Simulation summary

Within r2SCAN meta-GGA, La5Cu4As4O4Cl2 (I4/mmm) (r2SCAN structure) is found to have an areal ballistic conductance for transport normal to the (001) plane of 0.000467 ×10¹⁵ S/m², an areal ballistic conductance for transport normal to the (100) plane of 0.175 ×10¹⁵ S/m², an areal ballistic conductance for transport normal to the (110) plane of 0.154 ×10¹⁵ S/m², an areal ballistic conductance for transport normal to the (101) plane of 0.174 ×10¹⁵ S/m² and an areal ballistic conductance for transport normal to the (111) plane of 0.153 ×10¹⁵ S/m².
W on Ga's site in beta-Ga2O3 (C2/m) (charge +1, spin 1, on the Ga site with 6 O at a mean 2.00 Å, about C1 symmetry, nucleus: Ga with 4 O at 1.82 to 1.86 Å, 3.41 Å from the atom with the most spin) was studied in DD-PBE0 on HSE06 geometries (remark: the isotropic part lacks core polarization), where its gallium-69 contact hyperfine constant equals 31.7 MHz and its dipolar hyperfine coupling T(⁶⁹Ga) (A∥ = A_iso + 2T) equals 1.61 MHz.
The Si_Al–V_Al complex in wurtzite AlN (P6_3mc, hexagonal) (charge +1, spin 3/2, about C1 symmetry, nucleus: Si with 4 N at 1.70 to 1.79 Å, part of the defect, 5.02 Å from the atom with the most spin) was studied in PBEsol on HSE06 geometries (remark: the ground state is unsure; the isotropic part lacks core polarization), where its ²⁹Si isotropic hf coupling (A_xx + A_yy + A_zz)/3 equals 3.73 MHz and its b(²⁹Si) (A∥ = a + 2b) equals -0.19 MHz.
a shorted capacitor of tetragonal (P4mm) PbZr0.5Ti0.5O3 (001) between Ru(0001) electrodes (11 cation planes thick, ending in PbO, ordered alloy, hcp Ru strained to fit the film, single domain, at the interface that the polarization points toward) was studied in r²SCAN+rVV10 (remark: not checked against measurements; an interface reacted), where its number of contacts per unit area between film Pb and electrode Ru atoms equals 15.7 per nm², its smallest interatomic separation between film-side Pb and electrode-side Ru equals 2.78 angstrom and its mean contact distance between the film's lead and the electrode's ruthenium atoms equals 3.03 angstrom.
Within r2SCAN meta-GGA, an O atom (bonded to 2 In and 1 Ga at 1.85 to 2.36 Å) in indium gallium oxide (amorphous, 1 In per 5 Ga) (defect-free, quenched sample 8) (remark: such values missed their lab check; a learned potential made the glass) is found to have a ¹⁷O C_Q of 4.71 MHz and an asymmetry parameter η of the electric field gradient tensor of 0.76.
Within RPBE on rescaled r²SCAN geometries, an unsupported (001) film with a thickness of 1.89 nm, made of Pt2Si (I4/mmm, tetragonal) (13 atomic layers, both faces Si-terminated, 300 K, current along [010]) (remark: not checked against measurements) is found to have a ballistic electrical conductance per unit transverse length of 10.3 G₀/nm, a conductance per unit cross-section in the ballistic limit of 0.420 ×10¹⁵ S/m², a ratio of ballistic conductance per cross-sectional area to that of the bulk of 0.858 and a σ/σ_bulk (same constant τ) of 0.540.
Si-O bond breaking in Si(CH2CH2CF3)(CH3)2-OSiH3 by water attack aided by H3PO4 in water, as a cluster model of a silylated oxide or low-k film (3 further explicit waters, etchant at 1 mol/L, direct path with no adduct) was studied in ωB97M-V/C-PCM//B3LYP-D4 (remark: this method missed its lab check), where its ΔG‡(25 °C, largest rise from reactants or any earlier minimum) equals 114.8 kJ mol⁻¹ and its log10(k_Eyring/s⁻¹) per bond at 25 °C with 1 mol/L etchant equals -7.3.
the decomposition of adsorbed BHN(C(CH3)(NCH3))(CH3) to adsorbed BN(C(CH3)(NCH3))(CH3) and adsorbed H over Ru(10-11) was studied in rev-vdW-DF2 (remark: not checked against measurements), where its energy change of the surface reaction, each species adsorbed on its own equals -0.48 eV.
Within RPBE//rev-vdW-DF2, the reaction CoH(PF3)4* → Co(PF3)4* + H* on Co/Si-terminated CoSi(100) precovered with 10.2 H per nm² (1.56 nm² cell) (remark: the barrier may be too high, as the path starts above the reactants' lowest state; no saddle, and the path may rise further; the reactant is unbound in this method, so this means little) is found to have an activation energy along the proposed path, from the adsorbed reactant of 1.20 eV.
An ordered monolayer of C6H6O (R-OH → RO* + ½ H2, R = phenyl) on bare Pt(111) was studied in BEEF-vdW on rev-vdW-DF2 geometries (remark: this kind of calculation missed its lab check), where its packing density with the lowest energy per molecule among 3.75, 4.28 and 5 equals 3.75 molecules/nm².
Within r²SCAN+rVV10, the reaction B-O-H* + Sn(NMe2)4 → B-O-Sn(NMe2)3* + HNMe2 (next cycle's ligand exchange; following O-H* + BCl3 → O-BCl2* + HCl and then O-BCl2* + H2O → O-BCl(OH)* + HCl and then O-BCl(OH)* + H2O → O-B(OH)2* + HCl; the grafted B is bonded to one O of the surface) on α-cristobalite SiO2(101) surface with 4.9 single silanol groups/nm² (1.63 nm² cell) is found to have an ε_HOMO of the product slab relative to the vacuum level after removal of any volatile product of -5.32 eV, a slab LUMO energy relative to vacuum after the reaction step (any gaseous product removed) of -1.76 eV and a Δμ_⊥ per cell after the step vs. the surface before it (positive outward, any gas product removed) of 1.00 e Å.
Within ωB97M-V//ωB97X-D3(BJ), the gas-phase dissociation WOCl4(py)⁻ → WCl4(py)⁻ + O (py: pyridine) (remark: not checked against measurements; far from the other functionals) is found to have a fragmentation energy at 0 K of 6.89 eV.
The Al_Si–C_Si complex in 3C-CSi (3C polytype, charge 0, spin 1/2, about Cs symmetry, nucleus: C with 3 Si at 1.85 to 1.87 Å and 1 Al at 1.95 Å, 3.27 Å from the atom with the most spin, mean of 2 alike) was studied in r²SCAN on HSE06 geometries (remark: in a test radical the isotropic part was over 25% off the all-electron value), where its carbon-13 contact hyperfine coupling equals 10.1 MHz and its ¹³C anisotropic hyperfine parameter b (A∥ = a + 2b) equals 5.95 MHz.
the post-reaction complex of the ligand exchange Rh(CH2CHCH2)(CO)2 + SiCl(CH3)3 → RhCl(CO)2 + Si(CH2CHCH2)(CH3)3 in the gas phase (singlet) was studied in ωB97X-D3(BJ), where its r(Rh–C) of the scissile bond equals 2.27 angstrom, its Mayer bond order for the rhodium–carbon bond that undergoes cleavage in the reaction equals 0.83, its r(Si–Cl) of the scissile bond equals 4.76 angstrom, its Mayer bond order for the silicon–chlorine bond that undergoes cleavage in the reaction equals 0.00, its Rh-Cl internuclear distance for the bond formed in going from reactants to products equals 2.32 angstrom and its Mayer bond order of the Rh–Cl bond formed in the reaction equals 0.76.
Within ωB97M-V//ωB97X-D3(BJ), gaseous Sb(NCO)3 (name: tris(isocyanato)antimony) is found to have an E(cation, optimized) − E(cation, neutral geometry) of -0.61 eV and an anion relaxation energy (E_relaxed − E_neutral geometry) of -1.51 eV.
An O atom (bonded to 2 Si at 1.60 to 1.61 Å with an angle of 138°; 5.3 Å from the defect's centre; 4.5 Å into the amorphous SiO2 from the interface) at an O vacancy (charge 0; 2.0 Å into the amorphous SiO2 from the interface) in a stack of layer of (001)-oriented m-HfO2 with an amorphous SiO2 underlayer was studied in HSE06 ΔSCF (remark: atoms' shifts narrowly missed their lab check; one small model of the interface), where its O 1s binding energy shift with respect to the same atom without the defect equals -0.13 eV.
The substitutional-interstitial Ta-H pair (Ta on the Mo site) in Mo (Im-3m, cubic) (108-site supercell, 2.85 Å apart, sharing 2 host neighbours, H beside 4 Mo) was studied in PBEsol on rescaled r²SCAN geometries (remark: not checked against measurements), where its binding energy of the complex (positive if association is favoured) equals 0.050 eV.
Within r2SCAN meta-GGA, the O_As–H_i complex in B3 AlAs (charge +2) (remark: such values missed their lab check, which had only other elements; one k-point can split like atoms by about 0.3 eV) is found to have an Al 2p binding-energy shift from the defect-free crystal in the initial-state approximation (average of 2 atoms 2.1 Å from the defect center) of 1.18 eV, an initial-state Al 2p BE shift vs. pristine bulk (one atom, 3.2 Å from defect center) of 1.22 eV, an initial-state Al 2p BE shift vs. pristine bulk (one atom, 3.8 Å from defect center) of 0.41 eV, an average initial-state Al 2p core-level shift (CLS, binding-energy scale) from pristine bulk for 2 atoms in the shell 4.0 Å from the defect center, lower in value of the shell's 2 environments of 0.57 eV and an initial-state Al 2p core-level binding energy shift relative to the pristine crystal for an atom 4.0 Å from the defect center (higher value of 2 inequivalent site types at that distance) of 1.20 eV.
Mg_Ga defect near the interface between amorphous Al2O3 and the amorphous InGa3Zn2O8 beneath it (0.3 Å into the amorphous InGa3Zn2O8 from interface 1, at a site bonded to 4 O) was studied in r2SCAN meta-GGA (remark: one site in one model; the glass itself may hold the carrier; the same calculation in HSE06 missed its lab check), where its (0/-1) charge transition level above the a-InGa3Zn2O8 VBM equals 0.30 eV.
The C_Al–La_Al complex in α-Al2O3 (R-3c, rhombohedral) (charge 0, C1 symmetry, local vibrational mode: the 2nd highest of 3) was studied in HSE06 at r²SCAN's lattice (remark: its lab check passed, but had no case like this), where its mode frequency (harmonic) equals 1202 cm⁻¹.
The point defect V_O in cubic O3Sc2 (Ia-3, cubic) (net spin 1 μB at charge +1 and 0 μB at charge 0) was studied in DD-r²SCAN, where its ΔQ in the one-dimensional configuration coordinate diagram (+1/0) equals 1.47 amu^½ Å and its maximum ionic displacement between the +1 and 0 charge states equals 0.10 angstrom.
One NH3 molecule in GeS2 glass (at one cell's bottleneck, centred 2.59 Å from the nearest atom of the undisturbed glass, closest contact H to S 2.41 Å) was studied in r²SCAN on r²SCAN+rVV10 geometries (remark: not checked against measurements; a learned potential made the glass; one of the path's saddles is unconfirmed, so the barrier may be too low; a lower path may be missing), where its E_a for permeation (highest transition state on the easiest route through the glass vs. the free gas) equals 0.29 eV and its bottleneck energy of the easiest diffusion path through the glass, relative to the most stable site equals 1.00 eV.
Within DD-RSH-CAM, an erbium-for-lead substitution in macedonite (lead titanium oxide) (remark: this method missed its lab check on levels) is found to have a PL band width W(300 K) for hole capture by the 0 state of 0.71 eV.
Within r2SCAN meta-GGA, Rh2Si (Pnma, orthorhombic) (Co2Si-type structure, axes b < a < c, in tension along [010], other stresses relaxed) (remark: past the first instability in r2SCAN) is found to have a volume change at 20% tensile strain of 6.2 %.